Calculated properties

DFT-r2SCAN gives a neutral W vacancy in WAl5 (P-1) (36-atom cell, W-rich) a defect formation energy of 2.68 eV.
TM predicts that the (100) surface of SrPt2GaAl (I-4m2) (6.3 Å film) has a WF of 3.67 eV.
rev-vdW-DF2 gives the neutral point defect v_Nb in a sheet of triniobium octabromide (33-atom host supercell) (remark: doubtful: the average over energy may be far from the value at the Fermi level itself, and can even change the other way) a DOS within ~0.4 eV of EF of 0.296 states/eV per atom.
DFT-HSE06 gives a (110) slab of K2Li2SnTe4 (#42) (d_slab = 8.6 Å) a calculated min. direct gap of 2.240 eV.
DFT-r2SCAN gives Sr4AlIn3 (#6) (remark: doubtful: the cell and its end members may not have kept one structure) an alloy formation enthalpy from the R-3m parent compounds SrAl and SrIn of 31.74 meV per atom.
DFT-HSE06 gives the point defect Al_Sn in FrSnBr3 (#221) (with 25% aluminum) (remark: doubtful) a calculated largest eigenvalue gap in the neighborhood of the Fermi level of 0.643 eV, a total magnetization of the cell of 0.500 Bohr magnetons and a maximum atom-resolved spin moment of 0.111 Bohr magnetons.
DFT-r2SCAN gives a (100) slab of TaW4Mo4 (#139) (d_slab = 9.5 Å) (remark: doubtful) a DOS within ~0.2 eV of EF of 0.756 states/eV per atom.
DFT-PBEsol predicts that the point defect Mn_Cu in Ir4Cu3O12 (#204) (1 out of 6) (remark: doubtful) has a ΔE_sub of -2.25 eV.
PET-OMat-S (machine-learned potential) gives the point defect Sn_P in wurtzite-derived Zn2PN3 (1 out of 6) a ΔE_sub of 3.87 eV.
DFT-PBEsol gives the point defect P_Mg in NiAs-type magnesium telluride (1 out of 24) a calculated largest eigenvalue gap in the neighborhood of the Fermi level of 1.111 eV and a calculated energy gap between occupied and unoccupied states of 0.000 eV. In experiments on undoped MgTe (phase not stated), the band gap is 3.49 eV.
PBEsol+DMFT predicts that the neutral point defect v_N in Ta2MoN3 (#189) (36-atom host supercell) has a largest screened d-shell local moment in the paramagnetic phase of 0.288 Bohr magnetons and a largest unscreened (instantaneous) d-shell local moment of 1.827 Bohr magnetons.
DFT-PBEsol gives MnFe2Ni2 (P4/mmm) (remark: doubtful: it relaxed to a cell whose proportions differ from the given one's by over 8%) a polycrystalline shear wave velocity of 3.635 km/s and a Debye temperature from elastic wave velocities of 547.8 K.
PET-OMat-S (machine-learned potential) gives the point defect Al_Zn in Mg2ZnO3 (#131) (1 out of 8) a ΔE_sub of -3.12 eV.
r2SCAN+D3(BJ)-ATM gives S substituting for Cl (site 1 of 3) in CsAlCl4 (Pnma) (1 in 32) a total magnetization of the cell of 1 Bohr magnetons and a maximum atom-resolved spin moment of 0.566 Bohr magnetons.
r2SCAN+rVV10+SOC gives the point defect Sn_Zn in Mg6IrZn (#139) (1 out of 9) (remark: doubtful: it includes the strain energy of another functional's geometry) a ΔE_sub of 0.54 eV.
HSE06+D3(BJ) predicts that the neutral point defect Sn_Hf (site 2 of 2) in Hf2TiSnS8 (#156) (pure-element reservoirs, 36-atom supercell) (remark: doubtful: it includes the strain energy of another functional's geometry) has a defect formation energy of 4.29 eV.
DFT-HSE06 predicts that Ag2CuSbSe4 (#121) (remark: doubtful: it includes the strain energy of another functional's geometry) has a formation energy per atom of -0.20 eV atom⁻¹.
DFT-r2SCAN gives Zn substituting for Cu in La2AuCu2 (P4/mbm) (1 in 12) a length of lattice vector a of 7.569 Å, a lattice parameter c of 3.997 Å, a mean dopant–nearest-neighbour distance of 2.490 Å and a change in cell volume per atom of 0.531 %.
PET-OMat-S (machine-learned potential) gives a (10-10) slab of GaAl2P3 (#157) (d_slab = 5.8 Å) a surface formation energy of 0.77 J/m².
DFT-r2SCAN predicts that the point defect Co_Au in BaLaAuTe3 (#63) (1 out of 6) has a ΔE_sub of 0.60 eV.
DFT-HSE06 predicts that the neutral point defect Sr_Sn (5-fold site) in Sr2Au4AgSn3 (#115) (pure-element reservoirs, 30-atom supercell) (remark: doubtful: it includes the strain energy of another functional's geometry) has a defect formation energy of 0.70 eV.
PBEsol+DMFT gives a (101) slab of ScMn2Ga4 (#139) (d_slab = 4.0 Å) a largest screened d-shell local moment in the paramagnetic phase of 3.725 Bohr magnetons and a largest unscreened (instantaneous) d-shell local moment of 3.839 Bohr magnetons.
DFT-r2SCAN gives a (11-20) slab of HfTiNbN3 (#156) (d_slab = 6.2 Å) a nearest-neighbor distance averaged over all atoms of 2.044 Å, a separation of the film's two opposite outermost atomic planes of 4.758 Å and a shortest interatomic distance d_min of 1.950 Å.
DFT (LDA) predicts that antifluorite potassium hexabromoiridate(IV) has a DOS within ~0.4 eV of EF of 0.763 states/eV per atom.